| formula | symmetry | method | remark | result |
|---|---|---|---|---|
| Ti3V2Ge3 | P63/mcm | r2SCAN | - | cell volume per atom 15.1 Å^3/atom |
| tetragonal AuI(001) deposited on hexagonal CdSe(10-10) | - | r2SCAN+rVV10 | - | work of interfacial separation 0.237 J/m^2; shortest interatomic distance across the interface 3.68 Å; interfacial dipole shift -0.304 eV |
| Fd-3m MgRh2O4(111) on P63/mmc InGaO3(0001) | - | r2SCAN+rVV10 with HSE06 band edges | - | ΔE_v (MgRh2O4 relative to InGaO3) 1.23 eV; ΔE_c (MgRh2O4 relative to InGaO3) 1.05 eV |
| Ba2S3 | I41md | HSE06 | - | theoretical band-gap energy 2.60 eV |
| fcc Ag(111) contact on orthorhombic Ag2SeO4(001) | - | r2SCAN+rVV10 with HSE06 band edges | this method failed a lab check: a barrier's change between two metals on one substrate | Φ_Bn 0.523 eV; Φ_Bp 1.51 eV |
| (201)-oriented TiIrGe surface | Pnma | r2SCAN | perhaps lowered by a distortion | γ_surf 1.87 J/m^2 |
| Pm-3m KTaO3(110) on F-43m HoNiSb(110) | - | r2SCAN+rVV10 with HSE06 band edges | 4f levels left out | ΔE_v (KTaO3 relative to HoNiSb) -3.69 eV; ΔE_c (KTaO3 relative to HoNiSb) -0.670 eV |
| a-Al0.9Sn0.1O0.94N0.4/GaN | - | r2SCAN with hybrid band edges | a learned potential made the glass | hole tunneling barrier 0.566 eV |
| vertical Cu2WS4/MoS2 heterostructure of monolayers | - | r2SCAN+rVV10 with HSE06 band edges | this method failed a lab check: barrier for holes | ΔE_v (MoS2 relative to Cu2WS4) 0.118 eV |
| hexagonal WS2(0001) deposited on orthorhombic KAuO2(001) | - | r2SCAN+rVV10 | - | work of interfacial separation 0.287 J/m^2; shortest interatomic distance across the interface 3.16 Å; interfacial dipole shift 2.63 eV |
| Fm-3m MgO(100) on P21/c As2Se3(010) | - | r2SCAN+rVV10 | - | work of interfacial separation 0.382 J/m^2; shortest interatomic distance across the interface 2.89 Å; interfacial dipole shift -0.153 eV |
| Mn4FeCo3 | Immm | r2SCAN | - | theoretical band-gap energy 0.00 eV |
| fcc Ag(111) contact on tetragonal Ga2Te5(100), fit 3 | - | r2SCAN+rVV10 with HSE06 band edges | this method failed a lab check: a barrier's change between two metals on one substrate | Φ_Bn 1.19 eV; Φ_Bp 0.306 eV |
| ScFeAl | Amm2 | r2SCAN | - | magnetic moment 0.56 μB/atom |
| P63/mmc BN(0001) on R3m MoS2(0001) | - | r2SCAN+rVV10 with HSE06 band edges | - | ΔE_v (BN relative to MoS2) -0.557 eV; ΔE_c (BN relative to MoS2) 3.55 eV |
| Pnma Nd2S3(101) on Pm-3m BaSnO3(110) | - | r2SCAN+rVV10 with HSE06 band edges | 4f levels left out | ΔE_v (Nd2S3 relative to BaSnO3) 2.18 eV; ΔE_c (Nd2S3 relative to BaSnO3) 1.03 eV |
| cubic NaF(100)/hexagonal CdSe(10-10) heterojunction, fit 2 | - | r2SCAN+rVV10 with HSE06 band edges | - | ΔE_v (NaF relative to CdSe) -3.75 eV; ΔE_c (NaF relative to CdSe) 3.63 eV |
| film of Zn(0001) on La2SiO5(−101) | - | r2SCAN+rVV10 with HSE06 band edges | - | Φ_Bn 2.47 eV |
| KBaHg6 | P-6m2 | r2SCAN | - | magnetic moment 0.00 μB/atom |
| Al0.1875Ga0.8125N/In0.3125Al0.625Ga0.0625N interface, (0001) orientation, at the in-plane lattice constant of Al0.1875Ga0.8125N | - | HSE06 with spin–orbit coupling | - | ΔE_c (In0.3125Al0.625Ga0.0625N relative to Al0.1875Ga0.8125N) -0.549 eV; theoretical band gap E_g of Al0.1875Ga0.8125N 3.60 eV; theoretical band gap E_g of In0.3125Al0.625Ga0.0625N 2.91 eV |
| P212121 As2O5(110) on R-3c Al2O3(0001), fit 2 | - | r2SCAN+rVV10 with HSE06 band edges | - | ΔE_v (As2O5 relative to Al2O3) 0.0827 eV; ΔE_c (As2O5 relative to Al2O3) -4.32 eV |
| Fm-3m SrS(100) on F-43m BN(110) | - | r2SCAN+rVV10 with HSE06 band edges | - | ΔE_v (SrS relative to BN) 2.56 eV; ΔE_c (SrS relative to BN) 0.181 eV |
| Cmcm TaB(001) on Fm-3m Cu(111) | - | r2SCAN+rVV10 | - | work of interfacial separation 3.79 J/m^2; shortest interatomic distance across the interface 2.15 Å; contact potential V_c -1.17 eV |
| InSe monolayer in contact with MoSi2(110) | - | r2SCAN+rVV10 | - | unrelaxed work of separation W_sep 0.758 J/m^2; monolayer–substrate separation 2.69 Å; work function Φ of the contact 4.14 eV; shift of the vacuum level caused by the 2D overlayer 0.232 eV |
| α-Bi2Ti4O11(201) deposited on trigonal HfSe2(0001), fit 2 | - | r2SCAN+rVV10 | - | work of interfacial separation 0.316 J/m^2; shortest interatomic distance across the interface 2.98 Å; interfacial dipole shift 0.283 eV |
| P63/mmc Mg(10-10) on R3m GeTe(11-20) | - | r2SCAN+rVV10 | this method failed a lab check: work of separation | work of interfacial separation 1.07 J/m^2 |
| R-3c Cr2O3(0001) on P63/mmc MoS2(0001) | - | r2SCAN+rVV10 with HSE06 band edges | - | ΔE_v (Cr2O3 relative to MoS2) -0.738 eV; ΔE_c (Cr2O3 relative to MoS2) 2.36 eV |
| β-In0.25Ga1.75O3/β-Al0.25Ga1.75O3 interface, (−201) orientation, at the in-plane lattice constant of β-Ga2O3 | - | a dielectric-dependent hybrid with spin–orbit coupling | this method failed a lab check: barrier for holes | ΔE_v (β-In0.25Ga1.75O3 relative to β-Al0.25Ga1.75O3) 0.167 eV |
| downeyite (selenium dioxide) | - | HSE06 | - | theoretical band-gap energy 5.07 eV |
| C15 YNi2(110) deposited on perovskite Ti3AlC(110) | - | r2SCAN+rVV10 | - | work of interfacial separation 4.30 J/m^2; shortest interatomic distance across the interface 2.51 Å; contact potential V_c 0.724 eV |
| Fm-3m Ca(100) on Cmc21 Ca3Ti2O7(100) | - | r2SCAN+rVV10 | - | shortest interatomic distance across the interface 2.20 Å; interfacial dipole shift 1.24 eV |
| a-Si0.8Al0.2O1.9/GaN | - | dielectric-dependent PBE0 | a learned potential made the glass | theoretical insulator bandgap E_g 8.98 eV |